Computed values

HfSe2, sheet, on the lattice of HfS2 / HSE06 hybrid DFT / electron affinity: 4.88 eV
ordered W₀.₅Mo₀.₅S₂, atomically thin sheet, same cell size and shape as WMoSe₄ / revPBE / electron affinity: 4.73 eV
GaOCl, sheet / RPBE / electron affinity: 6.74 eV
ZrSeTe, atomically thin sheet, under an in-plane biaxial strain of +3% / DFT (PBE) (remark: doubtful) / electron affinity: 4.85 eV
SnSb₂Se₂Te₂, atomically thin sheet / HSE06 hybrid DFT (remark: doubtful) / electron affinity: 4.33 eV
WSTe, atomically thin sheet / RPBE (remark: doubtful) / electron affinity: 3.52 eV
As₂Se₃, atomically thin sheet, +1.6% uniaxial strain along the shortest lattice vector / r2SCAN meta-GGA (remark: doubtful: it relaxed to a cell whose proportions differ from the given one's by over 8%) / electron affinity: 3.58 eV
Sb2Te2Se, sheet, +2% biaxial strain in its plane / HSE06@PBE / electron affinity: 4.10 eV
ordered Hf₀.₅Zr₀.₅Si₀.₅Ge₀.₅Te₄, atomically thin sheet, +1% uniaxial strain along the shortest lattice vector / revPBE / electron affinity: 3.91 eV
TiS₂, atomically thin sheet, same cell size and shape as ZrS₂ / HSE06 hybrid DFT / electron affinity: 5.40 eV
InSbTe₃, atomically thin sheet / DFT (PBE) (remark: doubtful) / electron affinity: 4.59 eV
AlPN₂, atomically thin sheet / PBE+D4 / electron affinity: 4.23 eV